1. CuNiSn8 (space group C222, #21): PBE (remark: doubtful: it includes the strain energy of another functional's geometry) alloy formation enthalpy from the Ccce parent compounds CuSn4 and NiSn4 -1.694 meV atom⁻¹